Relaxed structures from a DFT study of the gas-phase abstraction Ir(EtCp)(CO)2 + CH3 → Ir(cyclo[C(CH2CH2)CHCHCHCH])(CO)2 + CH4

They can include metastable forms and fragments. Learned potentials proposed many of the starting structures.

A free molecule (9 C, 8 H, 1 Ir and 2 O atoms, doublet), relaxed in ωB97X-D3(BJ):
20
pbc="F F F"
Ir 0.358 1.282 0.027
C -2.314 -1.347 -0.429
H -2.55 -0.338 -0.077
H -3.136 -2.026 -0.669
C -0.914 -1.707 -0.797
H -0.75 -2.789 -0.644
H -0.745 -1.544 -1.881
C 0.147 -0.951 -0.037
C 0.088 -0.563 1.339
H -0.758 -0.71 2.008
C 1.323 0.082 1.652
H 1.593 0.506 2.618
C 2.191 0 0.502
H 3.211 0.374 0.442
C 1.467 -0.634 -0.535
H 1.829 -0.842 -1.541
C 0.566 3.051 0.568
O 0.704 4.136 0.921
C -0.793 1.85 -1.316
O -1.515 2.167 -2.153

The reactants' complex (10 C, 12 H, 1 Ir and 2 O atoms, doublet), relaxed in ωB97X-D3(BJ):
25
pbc="F F F"
Ir 0.59 1.209 -0.821
C -0.134 -2.412 -0.243
H -0.656 -3.363 -0.053
H 0.851 -2.655 -0.673
H -0.703 -1.852 -1
C -0.005 -1.598 1.043
H 0.499 -2.206 1.817
H -1.006 -1.36 1.434
C 0.764 -0.313 0.897
C 0.415 0.947 1.445
H -0.494 1.162 2.005
C 1.462 1.89 1.128
H 1.483 2.937 1.429
C 2.496 1.202 0.428
H 3.438 1.623 0.082
C 2.032 -0.136 0.222
H 2.586 -0.922 -0.29
C -0.377 2.681 -1.423
O -0.973 3.599 -1.773
C 0.362 0.407 -2.48
O 0.237 -0.111 -3.5
C -3.208 -0.184 0.094
H -3.938 0.411 0.648
H -3.416 -1.238 -0.108
H -2.305 0.282 -0.308
